Simulation summary

## DyPtIn (P-62m)
DFT-r2SCAN results
remark: 4f moments left out
net spin moment: 0.00 μ_B/atom

## Cu2O3 (Fdd2)
r2SCAN+U+rVV10 results
density ρ: 6.00 g cm⁻³
energy relative to the most stable decomposition products: 165 meV atom⁻¹

## Nb4CrSb4 (I4/m)
DFT-r2SCAN results
volume per atom: 21.0 Å³/atom

## Ba6Nd2YMo3O18 (C2/m)
r2SCAN+U results
remark: 4f moments left out
net spin moment: 0.00 μ_B/atom

## Sr2CoSb2(100) (I-42d)
r2SCAN+rVV10 results
VBM depth below vacuum: 3.75 eV

## VMnP(21-31) (P-62m)
r2SCAN+rVV10 results
surface energy per unit area: 2.20 J/m2

## half-Heusler MnIrSb(211)
DFT-r2SCAN results
surface energy per unit area: 1.41 J/m2

## Ti4Sn14IrSbO40 (P-1)
r2SCANh results
calculated band gap with SOC: 1.73 eV
density ρ: 6.72 g cm⁻³
energy relative to the most stable decomposition products: 20 meV atom⁻¹

## La2RhO4 (Cmce)
DFT-r2SCAN results
remark: the magnetic order is undecided
net spin moment: 0.14 μ_B/atom

## TiGeSi (Cmcm), (131) surface
DFT-r2SCAN results
vacuum work function: 4.45 eV

## CoPt8 (I4/mmm)
DFT-r2SCAN results
density ρ: 20.00 g cm⁻³
energy relative to the most stable decomposition products: -7 meV atom⁻¹
cohesive energy (E_coh): 5.65 eV/atom
N(EF): 1.05 per eV per atom

## CsLaS2 (P63/mmc)
r2SCAN+rVV10 results
E_f: -2.20 eV/atom